Simulation summary

At the DFT-r2SCAN level, CrFeCo$_2$ in No. 123 (remark: doubtful) shows a lattice constant a of 3.568 Å and a lattice constant c of 3.586 Å.